compound & space group & functional & D(EF) [per eV per atom] \\
\hline
ZrVAl & Amm2 & r²SCAN & 0.73 \\